Calculated properties

Calculations on triclinic C2H10N2Nd2O16S4 [P-1, #2] with r2SCAN+rVV10 shifted to the HSE06 gap yield a n (λ = 589 nm, E ⊥ ac) of 1.64, a n at 589 nm along the indicatrix axis 33° from the crystallographic c axis of 1.66 and a real part of the refractive index at 589 nm with the electric field 40° off the a axis of 1.69.
Calculations on C10H14O4 [C2] with r2SCAN+rVV10 shifted to the HSE06 gap yield a refractive index along the b axis at 589 nm of 1.59, a real part of the refractive index at 589 nm with the electric field 38° off the a axis of 1.60 and a n at 589 nm along the indicatrix axis 41° from the crystallographic c axis of 1.63.
Calculations on monoclinic LaYO4 [Cm, #8] with r2SCAN shifted to the HSE06 gap yield a refractive index along the b axis at 589 nm of 1.93, a n at 589 nm along the indicatrix axis 44° from the crystallographic c axis of 1.94 and a real part of the refractive index at 589 nm with the electric field 36° off the a axis of 2.06.
With r2SCAN+U shifted to the HSE06 gap, we obtain for LiTi3O6 [Cm] a real part of the refractive index at 589 nm with the electric field 23° off the a axis of 2.14, a n at 589 nm along the indicatrix axis 20° from the crystallographic c axis of 2.42 and a refractive index along the b axis at 589 nm of 2.59.
Calculations on monoclinic C14H11O4Rb [C2/c, #15] with r2SCAN+rVV10 shifted to the HSE06 gap yield a refractive index along the b axis at 589 nm of 1.58, a n at 589 nm along the indicatrix axis 38° from the crystallographic c axis of 1.85 and a real part of the refractive index at 589 nm with the electric field 43° off the a axis of 1.95.
Calculations on triclinic PdSe2S4Br2 [P-1, #2] with r2SCAN+rVV10 shifted to the HSE06 gap yield a real part of the refractive index at 589 nm with the electric field 6° off the a axis of 2.49, a n at 589 nm along the indicatrix axis 31° from the crystallographic c axis of 2.88 and a refractive index at 589 nm in a direction 55° from the b axis of 3.19.
With r2SCAN shifted to the HSE06 gap, we obtain for orthorhombic YRaLiS3 [Cmcm, #63] a refractive index at 589 nm for light polarized along a of 2.36, a refractive index along the b axis at 589 nm of 2.30 and a refractive index n_c at 589 nm of 2.32.
With r2SCAN+U shifted to the HSE06 gap, we obtain for monoclinic CoLi2F5 [C2/c, #15] a n at 589 nm along the indicatrix axis 13° from the crystallographic c axis of 1.50, a refractive index along the b axis at 589 nm of 1.56 and a real part of the refractive index at 589 nm with the electric field 35° off the a axis of 1.61.